When SiCl2I2 adsorbed on Co/Si-terminated CoSi2(110) is calculated with optB88-vdW//rev-vdW-DF2 (remark: the same calculation in rev-vdW-DF2 missed its lab check), the binding energy to the surface (negative if bound) is -1.07 eV and the ΔEf [HCl(g)/SiH₄(g)/HI(g)/H₂(g) reference] is -4.02 eV.